DFT results

With MACE-MPA-0 (machine-learned potential), we obtain for orthorhombic Si7C (Amm2, No. 38) (remark: without LO-TO splitting) a top optical phonon of 507 cm⁻¹.